Calculations on Sr5Ag4In [P4/mmm] with r2SCAN yield a calculated band gap of 0.00 eV.
With r2SCAN, we obtain for PdPtGa2 [P21, no. 4] (remark: metallic, and in good metals electrons carry most of the heat) a bulk over shear modulus of 2.68, a longitudinal sound speed of 4.49 km/s, a transverse sound speed of 2.24 km/s, a mean sound speed of 2.52 km/s, a Debye temperature of 305 K and a minimum lattice thermal conductivity of 0.83 W/(m K).
With r2SCAN, we obtain for Pd4Au5Ga [C2/m, no. 12] a field gradient Vzz (Ga) of 6.29 ×10²¹ V/m², a field gradient's asymmetry (Ga) of 0.41, a quadrupole coupling size (Ga) of 26.0 MHz and a highest NQR line (Ga) of 13.4 MHz.
With r2SCAN, we obtain for V2O3(SeO3)2 [P21/c, no. 14] an energy above hull of 0.0 meV/atom, a cohesive energy of 4.75 eV/atom and a density of 3.85 g/cm³.
Calculations on Rb2Hg2Te2S [C2/m, no. 12] with r2SCAN+rVV10 yield a formation energy of -0.72 eV/atom.
Calculations on Ni8Si2As [Immm, no. 71] with r2SCAN yield a reflectance (450 nm) of 47 %, a reflectance (550 nm) of 56 %, a reflectance (633 nm) of 62 % and a reflectance (650 nm) of 64 %.
Calculations on LaW2Ge2C [P4/mmm, no. 123] with r2SCAN yield an absorption of a small sphere in water (400 to 700 nm) of 12 μm²/μm³ and an absorption of a small sphere in water (700 to 1350 nm) of 5.2 μm²/μm³.
Calculations on BaPd2InSn [P4/nmm, no. 129] with r2SCAN yield a mean Bader basin volume (Ba) of 26.6 Å³, a mean Bader basin volume (Pd) of 24.7 Å³, a mean Bader basin volume (In) of 22.6 Å³ and a mean Bader basin volume (Sn) of 24.8 Å³.
Calculations on HgSiAsH [P3m1, no. 156] with HSE06 yield a calculated least direct gap of 2.37 eV, a calculated band gap with spin-orbit coupling of 1.78 eV and a calculated least direct gap with spin-orbit coupling of 2.31 eV.
Calculations on Ca2CuAu4Si3 [P-4m2, no. 115] with r2SCAN yield an absorption of a small sphere in water (400 to 700 nm) of 20 μm²/μm³ and an absorption of a small sphere in water (700 to 1350 nm) of 7.2 μm²/μm³.
With r2SCAN, we obtain for K3U2TiS6 [C2/m, no. 12] a magnetisation of 0.27 T and a spin polarisation at Fermi level of 100 %.
Calculations on MgGa2Te4 [I-4, no. 82] with r2SCAN+rVV10 yield a gap slope with pressure of -89.3 meV/GPa, a calculated gap slope with log volume of 2.83 eV and a hydrostatic bulk modulus of 31.7 GPa.
Calculations on Sr2Au4Ge3Sb [P-4m2] with r2SCAN yield a states at Fermi level with spin-orbit coupling of 0.36 per eV per atom.
Calculations on LiPuOSe [P4/nmm, no. 129] with r2SCAN yield a mean Bader basin volume (Li) of 3.5 Å³, a mean Bader basin volume (Pu) of 19.6 Å³, a mean Bader basin volume (O) of 12.1 Å³ and a mean Bader basin volume (Se) of 36.2 Å³.
With r2SCAN, we obtain for Zr5Ge3N [P63/mcm, no. 193] a unscreened plasma energy of free electrons of 2.65 eV, a least unscreened plasma energy over polarisations of 2.17 eV, a lowest plasmon of 17.75 eV, a sunlight absorbed by an opaque piece of 51 %, a daylight through a 10 nm film of 25 % and a width of hyperbolic range of 0.00 eV.
With r2SCAN, we obtain for LiGd2IrO6 [P21/c, no. 14] a states at the Fermi level per eV per atom of its element (Gd 5d) of 0.016, a states at the Fermi level per eV per atom of its element (Gd 4f) of 0.003, a states at the Fermi level per eV per atom of its element (Ir 5d) of 0.34 and a states at the Fermi level per eV per atom of its element (O 2p) of 0.044.